First-principles data

According to r²SCAN, interstitial H near the interface of Al2O3 on GaN(0001) (0.8 Å into the GaN from interface 2, the N face, (000-1), of GaN against Al2O3, bonded to 1 N at charge +1, bonded to 3 Al at charge -1) (remark: one site in one model; a metastable level in HSE06; the H stays a proton, with its electrons on the stack's own atoms; its depth differs with its charge; the same calculation in HSE06 missed its lab check) has a 0/-1 trap level above the GaN valence band edge of 0.77 eV.